Simulation summary

Compound	Symmetry	Case	Functional	Result
PbZnSSe	R3m, rhombohedral	-	HSE06 hybrid DFT	calculated E_g^dir 1.238 eV
NbMo2WSe8	Pmm2	+1.5% biaxial strain in the (010) plane	r2SCAN+D3(BJ)	V/N 21.3 Å³/atom